Computed values

Crystal; Space group; System; experiment; Method; Remark; Result
AuCuSbBi; P3m1; -; -; GGA-PBE; doubtful; average Fermi velocity 8.129 10⁵ m/s
CsGeI2Br; Pmmm; +1.6% biaxial strain in the (001) plane, other dimensions held; -; SevenNet-0 (machine-learned potential); -; "strain energy 2.442 meV atom⁻¹; mean in-plane normal stress in the tension-positive convention 0.581 GPa"
Hf2S2TeSe; P3m1; +2.4% biaxial strain in the (0001) plane; -; GGA-PBE; -; density of states within about 0.4 eV of the Fermi energy 0.119 states/eV per atom
tetragonal YSc2InN4; I4/mmm; under uniaxial strain of -1.6% in the [110] direction; -; GGA-PBE; -; "unit-cell edge length a 4.654 Å; cell length c 9.347 Å; density 5.737 g/cm3; average nearest-neighbor distance 2.327 Å; minimum first-shell distance around Y 2.327 Å; longest Y–X distance (X = first-shell neighbor) 2.332 Å"
Al; -; -; C44 28.5 GPa (cubic, single crystal, 298 K), Poisson's ratio 0.34 (pure, soft), longitudinal speed of sound 6.42 km/s (298 K), transverse speed of sound 3.13 km/s (at 5 MHz), Debye temperature 395 K (fcc); r²SCAN; -; "C44 50.32 GPa; Voigt-Reuss-Hill Poisson ratio ν_VRH 0.290; isotropic aggregate VP 7.391 km/s; aggregate shear-wave velocity VS 4.022 km/s; Debye characteristic temperature from elastic data 531.6 K"
hexagonal GdCu5; -; biaxially strained by +2% in the (0001) plane; -; GGA-PBEsol; -; "DOS at the Fermi level 0.631 states/eV per atom; spin polarization near the Fermi level 10.37 %; mean in-plane normal stress in the tension-positive convention 3.269 GPa"
trigonal TiSiC2; P3m1; -; -; r²SCAN; -; theoretical smallest direct gap 1.218 eV
orthorhombic TiNbVN3; Imm2; uniaxial ε_[100] = +3%, ε⊥ = 0; -; GGA-PBE; -; magnetic moment per atom 0.15 μ_B/atom